Relaxed structures from a DFT study of Al substituting for Ni at the (111) twin boundary in MnP-type NiSi

They can include metastable forms and reference structures, such as a clean host or a free molecule. Learned potentials proposed many of the starting structures, and made any amorphous part.

A bicrystal and its third vector (AlNi119Si120), relaxed in r2SCAN:
240
Lattice="10.3848 6.2326 -0.0082 -7.9396 6.2326 0.0068 -0.0209 0.0012 25.4507" pbc="T T T"
Ni 0.1 1.311 -0.001
Ni -0.793 5.012 0
Ni -1.731 7.544 0
Ni 4.377 7.543 -0.003
Ni 3.483 11.243 0.002
Si -4.025 7.243 1.137
Si 2.08 7.245 1.131
Si 8.191 7.244 1.134
Ni 2.181 2.551 1.294
Si -0.034 3.243 1.298
Si -2.479 4.263 1.342
Si 3.628 4.261 1.328
Ni 0.349 8.785 1.3
Ni 6.458 8.785 1.299
Si -1.865 9.477 1.297
Si 4.242 9.473 1.298
Si 1.796 10.496 1.335
Ni -4.7 5.039 1.538
Ni 1.407 5.041 1.536
Ni 7.516 5.041 1.533
Si 5.778 6.581 1.647
Si -6.438 6.579 1.659
Si -0.331 6.58 1.652
Ni -2.553 6.247 2.492
Ni 3.556 6.246 2.478
Ni 9.665 6.247 2.488
Ni -1.695 2.527 2.767
Ni -3.525 8.758 2.764
Ni 2.58 8.758 2.759
Si 2.142 2.172 3.495
Si 0.309 8.404 3.501
Si 6.419 8.405 3.501
Ni 0.432 3.693 3.662
Ni -1.4 9.926 3.665
Ni 4.707 9.923 3.661
Si -4.291 5.476 3.803
Si 1.819 5.481 3.797
Si 7.929 5.479 3.797
Si -1.823 4.498 3.895
Si 4.287 4.499 3.879
Si 2.457 10.732 3.886
Ni -6.518 6.243 4.011
Ni -0.41 6.241 4.002
Ni 5.698 6.24 3.995
Si -2.132 7.767 4.249
Si 3.973 7.762 4.242
Si -0.302 1.536 4.25
Ni -4.385 7.475 4.988
Ni 1.717 7.477 4.993
Ni 7.829 7.479 4.991
Ni 2.569 3.74 5.23
Ni 0.738 9.971 5.238
Ni -3.545 3.74 5.25
Si 0.311 3.438 5.948
Si 4.577 9.66 5.946
Si -1.519 9.669 5.953
Ni -1.397 4.966 6.167
Ni 4.711 4.969 6.151
Ni 2.876 11.198 6.173
Si -6.107 6.729 6.318
Si -0.008 6.733 6.316
Si 6.106 6.726 6.309
Si -3.646 5.732 6.405
Si 2.45 5.724 6.395
Si 8.567 5.731 6.389
Ni -2.263 7.497 6.549
Ni 3.845 7.488 6.531
Ni -0.425 1.268 6.551
Si 3.977 2.801 6.739
Si -2.135 2.798 6.754
Si 2.144 9.029 6.753
Ni 1.718 2.496 7.455
Ni -0.115 8.725 7.47
Ni 5.986 8.715 7.459
Ni -5.369 4.969 7.705
Ni 0.726 4.982 7.722
Ni 6.85 4.979 7.711
Si 4.588 4.69 8.441
Si -1.549 4.707 8.458
Si 2.755 10.942 8.463
Ni 2.853 6.2 8.719
Ni 8.971 6.222 8.712
Si 0.011 1.738 8.821
Ni -3.273 6.226 8.756
Si 4.275 7.925 8.807
Si -1.838 7.954 8.823
Si -5.475 6.976 8.867
Si 0.633 6.985 8.9
Si 6.741 6.976 8.896
Ni -2.255 2.533 9.033
Ni 3.857 2.539 9.025
Ni 2.029 8.766 9.042
Si -3.972 4.044 9.215
Si 2.136 4.039 9.206
Si 0.331 10.294 9.217
Ni -0.157 3.73 9.945
Ni 6.005 3.705 9.919
Ni 4.151 9.894 9.896
Ni -1.097 6.21 10.218
Ni 5.006 6.193 10.202
Ni -7.163 6.269 10.254
Si -3.304 5.821 11.072
Si 2.783 5.861 11.076
Si 8.901 5.88 11.069
Ni 1.042 7.409 11.163
Ni 7.137 7.406 11.156
Si 0.45 2.038 11.336
Si -1.867 3.016 11.431
Si 4.385 3.14 11.403
Ni 2.094 3.622 11.409
Ni -4.064 3.658 11.425
Si -1.178 8.186 11.379
Si 4.907 8.154 11.389
Si 2.478 9.211 11.421
Ni 0.265 9.907 11.426
Si -5.937 4.983 11.648
Si 0.366 5.219 11.594
Si 6.47 5.211 11.586
Al -5.192 7.433 11.849
Ni 3.212 7.443 12.734
Ni -2.9 7.461 12.702
Ni -1.104 1.235 12.751
Ni -1.948 4.933 12.758
Ni 4.163 4.947 12.784
Ni 2.302 11.114 12.779
Si 0.331 5.218 13.861
Si 6.447 5.234 13.857
Si -5.777 5.27 13.889
Si 4.285 3.001 14.047
Ni -4.07 3.701 14.029
Ni 2.057 3.671 14.029
Ni 0.228 9.916 14.037
Si 0.609 1.947 14.085
Si -1.849 3.002 14.059
Si -1.209 8.2 14.065
Si 4.889 8.206 14.073
Si 2.438 9.19 14.054
Ni -5.066 7.429 14.338
Ni 1.005 7.413 14.295
Ni 7.112 7.433 14.29
Si -3.339 5.881 14.394
Si 2.74 5.882 14.401
Si 8.853 5.894 14.392
Ni -1.136 6.218 15.224
Ni 4.967 6.219 15.214
Ni -7.256 6.208 15.268
Ni -0.168 3.705 15.493
Ni 5.947 3.707 15.485
Ni 4.102 9.944 15.496
Si -4.007 4.049 16.244
Si 2.105 4.049 16.24
Si 0.276 10.285 16.245
Ni -2.288 2.537 16.428
Ni 3.822 2.529 16.418
Ni 1.989 8.765 16.42
Si 6.699 6.988 16.547
Si -0.044 1.735 16.633
Si -5.532 6.988 16.602
Si 0.595 6.981 16.554
Si -1.864 7.968 16.624
Si 4.237 7.967 16.625
Ni -3.291 6.228 16.731
Ni 2.825 6.219 16.743
Ni 8.924 6.22 16.743
Si -1.564 4.7 16.994
Si 4.548 4.691 16.985
Si 2.709 10.922 17.002
Ni -5.411 4.981 17.745
Ni 0.694 4.981 17.733
Ni 6.802 4.986 17.723
Ni 1.671 2.497 17.995
Ni -0.156 8.724 17.989
Ni 5.95 8.726 17.983
Si -2.176 2.8 18.711
Si 3.933 2.802 18.702
Si 2.102 9.032 18.707
Ni -0.472 1.267 18.926
Ni -2.304 7.502 18.913
Ni 3.806 7.499 18.913
Si -3.691 5.735 19.061
Si 2.414 5.733 19.057
Si 8.523 5.732 19.054
Si -0.048 6.731 19.135
Si 6.062 6.735 19.133
Si -6.155 6.733 19.15
Ni -1.442 4.97 19.275
Ni 4.669 4.971 19.268
Ni 2.838 11.2 19.287
Si 0.263 3.439 19.502
Si -1.564 9.673 19.493
Si 4.542 9.666 19.495
Ni -3.584 3.743 20.216
Ni 2.525 3.743 20.211
Ni 0.693 9.974 20.214
Ni -4.428 7.48 20.469
Ni 1.675 7.48 20.461
Ni 7.784 7.481 20.462
Si -0.344 1.537 21.205
Si -2.174 7.769 21.197
Si 3.931 7.769 21.202
Ni -0.452 6.243 21.449
Ni 5.655 6.245 21.447
Ni -6.56 6.243 21.46
Si -1.863 4.501 21.57
Si 4.244 4.502 21.562
Si 7.884 5.482 21.644
Si 2.412 10.734 21.568
Si -4.33 5.482 21.658
Si 1.778 5.482 21.65
Ni 0.389 3.696 21.787
Ni -1.445 9.929 21.781
Ni 4.663 9.93 21.782
Si 2.1 2.176 21.95
Si 6.374 8.41 21.949
Si 0.265 8.408 21.952
Ni -1.738 2.529 22.701
Ni -3.567 8.761 22.695
Ni 2.54 8.761 22.693
Ni -2.593 6.249 22.971
Ni 3.516 6.249 22.968
Ni 9.621 6.249 22.967
Si -6.48 6.582 23.808
Si -0.373 6.583 23.799
Si 5.737 6.583 23.797
Ni -4.743 5.043 23.921
Ni 1.366 5.042 23.912
Ni 7.473 5.042 23.905
Si -2.522 4.266 24.124
Si 3.587 4.263 24.114
Si -1.907 9.477 24.148
Si 1.755 10.498 24.118
Ni 2.139 2.555 24.151
Si -0.076 3.246 24.152
Ni 0.309 8.786 24.153
Ni 6.416 8.787 24.152
Si 4.201 9.479 24.15
Si -4.067 7.247 24.322
Si 2.039 7.245 24.316
Si 8.147 7.246 24.319
Ni 5.294 5.012 25.44
